formula & space group & system & method & remark & result \\
\hline
3R-copper gallium oxide & - & - & Boltzmann equation in r²SCAN+U & - & proportion of κ$_{lat}$ due to intermode phonon tunnelling at 300 K (Boltzmann transport, r²SCAN+U) 0.53 %; ratio of maximum to minimum directional lattice thermal conductivity at 300 K from the Boltzmann transport equation with r2SCAN+U 1.72; lattice thermal conductivity along the least conductive direction at 300 K (BTE, r2SCAN+U) 23.49 W/m-K; mean relative phonon linewidth at 300 K (BTE, r2SCAN+U) 1.89 %; mean phonon thermal conductivity κ$_{ph}$ at 300 K calculated using r2SCAN with a Hubbard U correction 29.11 W/m-K \\
Nb$_{2}$VB$_{6}$ & P6/mmm & - & r2SCAN & - & lowest principal value of ρ$_{e}$-ph at 300 K from r2SCAN with any correction for spin-orbit interaction 10.67 micro-ohm cm \\
Ruddlesden–Popper Ba$_{3}$Sn$_{2}$O$_{7}$ & - & temperature: 300 & Boltzmann equation in the hybrid HSE06 & - & orientationally averaged κ$_{ph}$ at T = 300 K from the BTE with HSE06 force constants 4.75 W/m-K; lowest directional lattice thermal conductivity at 300 K from the Boltzmann transport equation with HSE06 2.93 W/m-K; κ$_{ph}$ anisotropy ratio (max/min, 300 K, HSE06-BTE) 1.93; average phonon broadening relative to mode frequency at 300 K from the BTE with the HSE06 hybrid functional 2.57 %; relative weight of the Wigner coherence term in κ$_{lat}$ at 300 K (BTE with the HSE06 hybrid functional) 6.48 % \\
NaAlP2S6 & Fdd2 & (100) surface & r2SCAN & perhaps lowered by a distortion & specific surface energy 0.2 J m⁻² \\
inverse spinel NFO & Imma & - & HSE06 & - & theoretical direct band gap 3.02 eV \\
Ho$_{5}$SiS$_{5}$ & Cm & - & r2SCAN & 4f moments left out & magnetic moment 0.0 Bohr magnetons per atom \\
KNaTe & Pnma & - & r2SCAN & - & modulus of rigidity (G) 11 GPa; modulus of elasticity 29 GPa \\
NaRhTe2 & P-3m1 & - & r²SCAN+rVV10 & - & compression modulus 51 GPa \\